r2SCAN+U+V (U and V by linear response) gives Co3MnF12 (#15) (element: Mn) a largest moment of an atom by r2SCAN+U+V of 3.32 μB.
r2SCAN+U+V (U and V by linear response) predicts that Mn2FeF6 (P42/mnm) (element: Fe) has a largest moment of an atom by r2SCAN+U+V of 4.26 μB.
r2SCAN+U+V (U and V by linear response) gives MoClF2 (#141) (element: Mo) a largest moment of an atom by r2SCAN+U+V of 1.73 μB.
r2SCAN+U+V (U and V by linear response) gives Cr5SBr8 (#12) (element: Cr) a largest moment of an atom by r2SCAN+U+V of 3.62 μB.